amorphous In-Zn mixed oxide with a molar In-to-Zn ratio of 1:5, O atom (bonded to 1 In and 3 Zn; 3.19 Å from the defect) at an O vacancy (charge 0; the missing O was bonded to 2 In and 2 Zn; nearest metals Zn at 1.7 Å, In at 1.9 Å, In at 2.3 Å, Zn at 2.3 Å and Zn at 2.9 Å)
functional: r2SCAN
remark: such values missed their lab check; a learned potential made the glass; it may ionize in a larger cell
electric quadrupole coupling constant C_Q of the O-17 nucleus: -2.21 MHz
electric-field-gradient (EFG) asymmetry η: 0.78

two-Si-coordinated N dangling bond with extra H near the interface of Si3N4 and the polar faces of Al0.25Ga0.75N, 5.3 Å on the a-Si3N4 side of interface 1, Al0.25Ga0.75N(0001) metal face
functional: HISS
remark: one site in one model; a lower structure may be missing; not checked against measurements
defect passivation energy with a reservoir of H2 molecules and a mid-gap Fermi level in Al0.25Ga0.75N (negative for an exothermic reaction): -2.16 eV

thermal atomic layer deposition of Ir on Ir(111) using Ir(CH2CHCH2)(CO)3, O2 and CH3OH, pulsed in that order, doses: 10 Pa for 2 s then 100 Pa for 10 s then 100 Pa for 10 s, with 5 s purges
functional: a mean-field microkinetic model on optB88-vdW//rev-vdW-DF2 (worse than guessing on published processes)
remark: this model missed its lab check; the model has no sink for the precursor's carbon, so any that stays limits growth; near this end, growth that counts as self-limited may still rise with the dose
onset temperature of the ALD window in a scan from 50 to 400 °C: 200 °C

OH-terminated α-cristobalite SiO2(101) bearing 4.9 single Si–OH groups per square nanometer, O atom (in HORu; bonded to H and Ru; accepting an H bond from O) of the adsorbed product of the step O-Ru(EtCp)* + H2O + H2O → O-Ru(OH)* + EtCpH + H2O (earlier: Ru(EtCp)(dmpd) binds at O-H and loses dmpd as Hdmpd; dmpd = 2,4-dimethylpentadienyl), areal coverage of 0.61 per square nanometer
functional: HSE06 ΔSCF on r2SCAN+rVV10 geometries
remark: its lab check passed, but had no case like this; the product may have lower forms
O 1s core-level binding energy (CLBE, from the surface's pre-adsorption vacuum level, aligned to one measured peak): 537.75 eV
XPS chemical shift of O 1s from the substrate component: -0.20 eV

H-covered GaN(000-1), reaction InCH3(g) + H* → InH(CH3)* (insertion in a surface bond) at a surface N atom, H on three top atoms in four, 1.05 nm² cell
functional: transition-state theory on r2SCAN+rVV10
remark: not checked against measurements
log10 of the gas-surface reaction rate in s⁻¹ per free site at a reactant gas pressure of 1 Torr and 700 °C: 1.2
log10 of the gas-surface reaction rate in s⁻¹ per free site at a reactant gas pressure of 1 Torr and 900 °C: 1.5
log10 of the gas-surface reaction rate in s⁻¹ per free site at a reactant gas pressure of 1 Torr and 1100 °C: 1.7
log10(k/s⁻¹) from the adsorbed state at 700 °C: 5.9
log10(k/s⁻¹) from the adsorbed state at 900 °C: 7.2
log10(k/s⁻¹) from the adsorbed state at 1100 °C: 8.1

Mo (molybdenum) [Im-3m, no. 229], pair of substitutional Al and P atoms on the Mo sublattice, supercell, N_sites = 108
functional: RPBE on rescaled r2SCAN geometries
remark: the same calculation in r2SCAN missed its lab check on indium's pairs in Cu and Ag; may not be converged with the k-mesh
binding energy of the lowest-energy configuration found (positive = attractive): 0.023 eV

H-passivated Ge(001)-(2×1), neutral Se atom on Ge's site, A = 1.28 nm² per surface cell
functional: HSE06-D3(BJ)//r2SCAN+rVV10
remark: r2SCAN+rVV10 missed its lab check; its electronic state is in doubt
segregation energy from layer 9 to the outermost layer with the H at that surface site desorbed as ½ H2, negative if favored: -1.32 eV

Rh–CF3C(O)CC(CF3)O bond cleavage in Rh(CF3C(O)CC(CF3)O)(CO)2*, yielding Rh(CO)2* and CF3C(O)CC(CF3)O*, on Rh(100)
functional: rev-vdW-DF2
remark: this method puts whole depositions too far uphill
Δ_rE for separately adsorbed species: -0.46 eV

Ta2AlC [P63/mmc, no. 194], B at an interstitial site, B on the C site with the host atom pushed off it, p(B2H6) = p(H2) = 1 bar, assuming no compound formation
functional: RPBE on rescaled r2SCAN geometries
remark: not checked against measurements; the lowest interstitial has a host atom off its site, which may take a high barrier to reach; in the undisturbed crystal it would dissolve less, bind to vacancies more strongly and perhaps move faster; beyond the dilute limit, so only a formal value
log10 of the boron solubility (atoms per host atom) at 400 °C: -1.8
log10 of the boron solubility (atoms per host atom) at 800 °C: 0.9

excess La atom in non-crystalline Ta36Si14N50, relaxed from the largest voids, site-averaged
functional: RPBE on r2SCAN geometries
remark: the same calculation in r2SCAN missed its lab check; a learned potential made the glass; other atoms move most in some hops; the glass settled further at some sites; an estimate, as the glass settled further at some sites; single hops understate the barrier to diffusion
E_sol at the saddle point of the easiest hop, referenced to bulk La: 1.90 eV

wurtzite aluminum nitride, Ir on the Al site, charge 0, spin 1, about C3v symmetry, nucleus: Al with 4 N at 1.88 to 1.91 Å, 3.21 Å from the atom with the most spin, mean of 3 alike
functional: r2SCAN on HSE06 geometries
quadrupole coupling constant C_Q(²⁷Al): 2.70 MHz
Voronoi spin population of the atom: 0.005 electrons

gaseous C2H3F, name: fluoroethylene
functional: binary-encounter-Bethe (BEB) theory on G0W0 levels//ωB97X-D3(BJ)
remark: not checked against measurements
ionization rate constant K_iz for Maxwellian electrons at T_e = 2 eV: 8.1e-17 m³/s
ionization rate constant K_iz for Maxwellian electrons at T_e = 3 eV: 7.4e-16 m³/s
ionization rate constant K_iz for Maxwellian electrons at T_e = 5 eV: 5.5e-15 m³/s
ionization rate constant K_iz for Maxwellian electrons at T_e = 10 eV: 3.3e-14 m³/s